Calculated properties

PbSe₃ (#11), (101̄) slab, terminated by Se over Se and Pb, from the bulk band edges by r2SCAN+rVV10 -> VBM depth below vacuum 4.89 eV
ZnNa₂Cl₄ (#62), (010) slab, terminated by half a plane of Na over Cl, from the bulk band edges by r²SCAN -> VBM depth below vacuum 7.53 eV
In₆Ba₄O₁₃ (#45), (130) slab, terminated by O over InO, O and Ba, from the bulk band edges by HSE -> VBM depth below vacuum 5.24 eV
PdMgO₃ (#161), (112̄0) slab, terminated by O over 2 O, from the bulk band edges by r²SCAN -> VBM depth below vacuum 7.26 eV